{"formula": "trigonal tellurium", "case": "N(i)", "xc": "hybrid DFT (HSE06)", "remark": "an unsure finite-size correction; a lower state may be missing; unreliable, as a larger cell changes the relaxation energy greatly; this method missed its lab check on levels", "relaxation energy (electron capture at charge 0) [eV]": 0.48}